adsorbate-free β-Ga2O3(010), C atom (bonded to 3 H and Si; C-Si 1.85 Å) of intact adsorbed SiMe2(NMe2)2, coverage = 0.73/nm2; HSE06 ΔSCF on r²SCAN+rVV10 geometries (remark: not checked against measurements; the surface is metastable, as it has a lower form; at best metastable, as a reacted form is lower); core-level C 1s binding-energy shift (relative to C bonded to 3 H and Si in gaseous SiMe2(NMe2)2) 0.92 eV
clean α-Al2O3(0001) slab, C atom (bonded to H and C, and to Al of the surface) of intact adsorbed C2H2, coverage = 0.73/nm2; PBEsol ΔSCF on r²SCAN+rVV10 geometries (remark: not checked against measurements); core-level C 1s binding-energy shift (relative to C bonded to H and C in gaseous C2H2) -3.33 eV
α-cristobalite SiO2(101) surface with 4.9 single silanol groups per nm², C atom (in C9H24HfN3O3; bonded to 3 H and N; one of 3 alike) of the adsorbed product of the step O-Hf(NEtMe)3* + O3 → O-Hf(NEtMe)2(NMeCHMe-OOOH)* (earlier: Hf(NEtMe)4 binds at O-H and loses NEtMe as HNEtMe), coverage = 0.61/nm2; PBEsol ΔSCF on r²SCAN+rVV10 geometries (remark: not checked against measurements; the product may have lower forms); core-level C 1s binding-energy shift (relative to C bonded to 3 H and N in gaseous Hf(NEtMe)4, a mean over 4 such atoms) 0.00 eV
hydroxylated (0001) slab of wurtzite ZnO (bridging OH: 5.6 nm⁻²), C atom (in C4H9O; bonded to O and 3 C) of the adsorbed product of the step OH* + tBuOH → OtBu* + H2O, coverage = 0.92/nm2; PBEsol ΔSCF on r²SCAN+rVV10 geometries (remark: not checked against measurements; the slab has an unscreened polarization field; the product may have lower forms); core-level C 1s binding-energy shift (relative to C bonded to O and 3 C in gaseous tBuOH) -2.29 eV
clean (110) surface of tungsten, C atom (in C6H6N; bonded to H and 2 C, and to W of the surface; C-C 1.46 to 1.47 Å, C-surface W 2.18 Å; one of 3 alike) of the adsorbed product of the step aniline → NHPh* + H* (aniline dissociates at a bond to H), coverage = 0.88/nm2; PBEsol ΔSCF on r²SCAN+rVV10 geometries (remark: not checked against measurements; the product may have lower forms); core-level C 1s binding-energy shift (relative to C bonded to H and 2 C in gaseous aniline, C-C 1.39 to 1.40 Å, after adding the adsorbate-free surface's work function) -0.97 eV
amorphous InGaZnO4 surface with OH at an areal density of 6.9 nm⁻², C atom (bonded to H and 2 C; C-C 1.41 to 1.42 Å) of intact adsorbed Pt(MeCp)Me3, coverage = 0.86/nm2; PBEsol ΔSCF on r²SCAN+rVV10 geometries (remark: not checked against measurements; one small patch, and a learned potential made the glass; the surface is metastable, as it has a lower form; partly dissociated, with a bond stretched by over 18%; a bond of the surface opens); core-level C 1s binding-energy shift (relative to C bonded to H, 2 C and Pt in gaseous Pt(MeCp)Me3, 1.41, 1.43 and 2.33 Å from its heavy neighbours) -1.40 eV
clean (111) surface of copper, C atom (in C2H5N; bonded to 3 H and N) of the adsorbed product of the step NMe2* → MeN=CH2* + H* (earlier: NMe2 is adsorbed alone), coverage = 1.14/nm2; RPBE ΔSCF on r²SCAN+rVV10 geometries (remark: not checked against measurements; the product may have lower forms); core-level C 1s binding-energy shift (relative to C bonded to 3 H and N in gaseous HNMe2, after adding the adsorbate-free surface's work function) -0.79 eV
clean (-111) face of HfO2 in the monoclinic phase, C atom (in C5H7O2; bonded to 3 H and C; one of 2 alike) of reacted acetylacetone (enol) (split into C5H7O2 (on Hf) and H (on O)), coverage = 0.76/nm2; PBEsol ΔSCF on r²SCAN+rVV10 geometries (remark: not checked against measurements; other products may be lower); core-level C 1s binding-energy shift (relative to C bonded to 3 H and C in gaseous Hacac, a mean over 2 such atoms) -0.82 eV